Computed values

rutile titanium dioxide (P4_2/mnm), substitutional fluorine impurity at the oxygen site next to a substitutional fluorine impurity at the oxygen site, charge +1, spin 1/2, about C1 symmetry, nucleus: O with 3 Ti at 1.86 to 2.02 Å, 2.02 Å from the atom with the most spin | DFT-HSE06 (remark: this charge is never the stable one) | oxygen-17 hyperfine interaction tensor eigenvalue closest to zero 0.80 MHz | ¹⁷O principal hyperfine coupling constant (middle by magnitude) 8.08 MHz | largest-magnitude principal value of the ¹⁷O hyperfine tensor 9.73 MHz | A_iso^core(¹⁷O) -1.22 MHz
zircon-type hafnium silicate, substitutional boron impurity at the silicon site next to a substitutional phosphorus impurity at the silicon site, charge +1, spin 1/2, about Cs symmetry, nucleus: O with 1 B at 1.46 Å and 2 Hf at 2.15 to 2.20 Å, 2.5 Å from the atom with the most spin, mean of 2 alike | DFT-HSE06 | oxygen-17 hyperfine interaction tensor eigenvalue closest to zero 3.42 MHz | ¹⁷O principal hyperfine coupling constant (middle by magnitude) 3.65 MHz | largest-magnitude principal value of the ¹⁷O hyperfine tensor -19.5 MHz | A_iso^core(¹⁷O) 6.21 MHz
β-gallium oxide (C2/m), substitutional silver impurity at the gallium site, charge -1, spin 1/2, on the Ga site with 6 O at a mean 2.00 Å, about C1 symmetry, nucleus: O with 2 Ga at 1.80 Å and 1 Ag at 2.08 Å, 2.08 Å from the atom with the most spin | DFT-HSE06 | oxygen-17 hyperfine interaction tensor eigenvalue closest to zero -63.9 MHz | ¹⁷O principal hyperfine coupling constant (middle by magnitude) -64.1 MHz | largest-magnitude principal value of the ¹⁷O hyperfine tensor -111 MHz | A_iso^core(¹⁷O) 12.0 MHz
sapphire (alumina), substitutional carbon impurity at the aluminum site next to a substitutional magnesium impurity at the aluminum site, charge +1, spin 1/2, about C1 symmetry, nucleus: O with 4 Al at 1.84 to 1.98 Å, 2.61 Å from the atom with the most spin | DFT-HSE06 | oxygen-17 hyperfine interaction tensor eigenvalue closest to zero 1.79 MHz | ¹⁷O principal hyperfine coupling constant (middle by magnitude) 1.83 MHz | largest-magnitude principal value of the ¹⁷O hyperfine tensor -10.3 MHz | A_iso^core(¹⁷O) 2.98 MHz
monoclinic HfO2 (P21/c), Ag on Hf's site, charge -2, spin 1/2, about C1 symmetry, nucleus: O with 2 Hf at 1.97 to 2.07 Å and 1 Ag at 2.07 Å, 2.07 Å from the atom with the most spin | DFT-HSE06 | oxygen-17 hyperfine interaction tensor eigenvalue closest to zero -37.7 MHz | ¹⁷O principal hyperfine coupling constant (middle by magnitude) -38.1 MHz | largest-magnitude principal value of the ¹⁷O hyperfine tensor -92.3 MHz | A_iso^core(¹⁷O) 14.7 MHz
monoclinic ZrO2 (P21/c), C on O's site next to Mg on Zr's site, charge 0, spin 1, on the O site with 3 Zr at a mean 2.09 Å, about C1 symmetry, nucleus: O with 4 Zr at 2.11 to 2.32 Å, 2.61 Å from the atom with the most spin | DFT-HSE06 | oxygen-17 hyperfine interaction tensor eigenvalue closest to zero -10.2 MHz | ¹⁷O principal hyperfine coupling constant (middle by magnitude) -10.4 MHz | largest-magnitude principal value of the ¹⁷O hyperfine tensor -19.5 MHz | A_iso^core(¹⁷O) 2.04 MHz
low quartz (silica), substitutional aluminum impurity at the silicon site next to a substitutional sulfur impurity at the oxygen site, charge 0, spin 1/2, about C1 symmetry, nucleus: O with 2 Si at 1.59 to 1.62 Å, 3.02 Å from the atom with the most spin | DFT-HSE06 | oxygen-17 hyperfine interaction tensor eigenvalue closest to zero 1.93 MHz | ¹⁷O principal hyperfine coupling constant (middle by magnitude) 1.99 MHz | largest-magnitude principal value of the ¹⁷O hyperfine tensor -12.3 MHz | A_iso^core(¹⁷O) 3.75 MHz
cubic yttrium oxide, substitutional cobalt impurity at the yttrium site, charge +2, spin 3, on the Y site with 6 O at a mean 2.28 Å, about C1 symmetry, nucleus: O with 1 Co at 1.83 Å and 3 Y at 2.40 to 2.46 Å, 1.83 Å from the atom with the most spin | DFT-HSE06 (remark: a lower, rearranged state exists) | oxygen-17 hyperfine interaction tensor eigenvalue closest to zero -8.63 MHz | ¹⁷O principal hyperfine coupling constant (middle by magnitude) -9.61 MHz | largest-magnitude principal value of the ¹⁷O hyperfine tensor -18.7 MHz | A_iso^core(¹⁷O) 8.80 MHz